Simulation summary

With r2SCAN, we obtain for Rh on Ga's site in zinc-blende GaAs (F-43m) (charge +2) (remark: such values missed their lab check, which had only other elements; one k-point can split like atoms by about 0.3 eV) an initial-state Ga 2p BE shift vs. the perfect crystal (avg. of 11 atoms, 4.0 Å from defect center) of 0.42 eV. Calculations on an Al–Be defect pair (Al_Ga–Be_Ga) in GaN (in the q = -1 charge state) with r2SCAN (remark: such values missed their lab check, which had only other elements) yield an initial-state Ga 2p BE shift vs. the perfect crystal (avg. of 4 atoms, 2.7 Å from defect center) of -0.45 eV, a ΔEB(Ga 2p) w.r.t. perfect bulk (initial-state approx., 1 atom, 3.5 Å from defect center) of -0.44 eV, a ΔEB(Ga 2p) w.r.t. perfect bulk (initial-state approx., 1 atom, 3.9 Å from defect center) of -0.44 eV and a ΔEB(Ga 2p) w.r.t. perfect bulk (initial-state approx., 1 atom, 4.5 Å from defect center) of -0.42 eV.